DFT results

1. (001) orthorhombic intermetallic Sr₃MgIn surface [Cmcm, No. 63], 5.8 Å slab: LDA workfunction 1.74 eV
2. (100) monoclinic ordered In₀.₆Al₀.₄P₀.₈As₀.₂ surface [C2, No. 5], 4.5 Å slab: HSE06 calculated minimum direct band gap 1.716 eV
3. orthorhombic Al₄NPAs₂ [Pmm2, No. 25], oxygen dopant on a nitrogen site, substitution level 1/4: HSE03 average DOS within approximately ±0.4 eV of the Fermi level 0.079 states/eV per atom
4. cubic intermetallic TiCu₅ [F4̄3m, No. 216]: HSE06 bulk elastic modulus 136 GPa
5. La4Te3S [R-3m], Y substituting for La (next to 6 Te), 1 in 16: HSE03 average DOS within approximately ±0.4 eV of the Fermi level 0.497 states/eV per atom
6. PbSe2 [Pa-3], Cl substituting for Se, 1 in 16: PBEsol substitution energy -0.89 eV
7. tetragonal ordered Hf₀.₂Ti₀.₈C [I4/m, No. 87], neutral missing hafnium atom, pure-element reservoirs, 40-atom supercell: r²SCAN energy of formation 9.27 eV
8. MoGaO4 [I41md]: PBEsol (remark: without LO-TO splitting) ω_max(Γ) 722 cm⁻¹